First-principles data

| Compound | Space group | Case | Theory | Result |
|---|---|---|---|---|
| orthorhombic Hf3 In1 Ti2 | #65 | (010) surface plane, 6.6 Å film | DFT (LDA) | near-Fermi-level density of states (DOS, window half-width ≈ 0.2 eV) 2.023 states/eV per atom |
| hexagonal La1 Sn6 V6 | #191 | (10-11) surface plane, 4.2 Å film | BLYP | near-Fermi-level density of states (DOS, window half-width ≈ 0.2 eV) 0.959 states/eV per atom; spin polarization P close to the Fermi level 0.36 %; maximum local spin moment 0.573 μB |
| tetragonal Cu5 Rh1 | #123 | (101) surface plane, 10.0 Å film | DFT (PBEsol) | near-Fermi-level density of states (DOS, window half-width ≈ 0.2 eV) 0.636 states/eV per atom |
| Ag3O4 | - | (010) film, about 9 Å thick, with S for the outermost O | PBEsol+D3(BJ) | near-Fermi-level density of states (DOS, window half-width ≈ 0.2 eV) 0.414 states/eV per atom |